Calculated properties

RhH(PF₃)₄(a) → RhH(PF₃)₃(a) + PF₃(a) on phosphorus-precovered rhodium (111) at 5.1 P nm⁻², slab area 1.57 × 10⁻¹⁴ cm² per cell | RPBE//rev-vdW-DF2 (remark: the surface itself rearranges) | reverse activation barrier from the separately adsorbed products 1.38 eV
decomposition of surface-bound MoCl₅ to surface-bound MoCl₄ and Cl on Mo(110) with 23.2 coadsorbed B atoms per nm², slab area 1.12 × 10⁻¹⁴ cm² per cell | RPBE//rev-vdW-DF2 (remark: an adsorbed state may be short-lived; the saddle is mainly another motion than the bond's breaking; further bonds break past the saddle) | reverse activation barrier from the separately adsorbed products 2.98 eV
splitting of adsorbed O₂ into 2 adsorbed oxygen atoms on the ruthenium (10-15) surface carrying 5.9 C₂H₅ species per square nanometer, slab area 1.35 × 10⁻¹⁴ cm² per cell | rev-vdW-DF2 (remark: this method missed its lab check on clean surfaces' barriers; the layer rearranges into a lower form than its reference; the layer has a lower arrangement that the search missed; the layer rearranges into a higher form than its reference, and a lower one may exist; the search may have missed a lower arrangement of the layer) | reverse activation barrier from the separately adsorbed products 3.56 eV
Si₂H₆(ads) → SiH₃SiH₂(ads) + H(ads) on TiSi₂(111) (C54 phase, Si termination, Br precoverage 8.8 nm⁻²), slab area 1.36 × 10⁻¹⁴ cm² per cell | RPBE//rev-vdW-DF2 (remark: the surface itself rearranges; the layer rearranges into a higher form than its reference, and a lower one may exist; an adsorbed state may be short-lived; the layer has a lower arrangement that the search missed; the search may have missed a lower arrangement of the layer; may include a further rebuilding of the surface; the layer is metastable) | reverse activation barrier from the separately adsorbed products 0.91 eV